- NiAs-type CuSn, silicon atom occupying a tin lattice site, 1 out of 16: r2SCAN meta-GGA average DOS within approximately ±0.4 eV of the Fermi level 0.324 states/eV per atom
- AuIn6Pd5 [P2/m], neutral carbon at an interstitial site, 24-site supercell, all Δμ = 0 relative to the elemental phases: HSE06 hybrid DFT (remark: doubtful: it includes the strain energy of another functional's geometry) formation energy 4.44 eV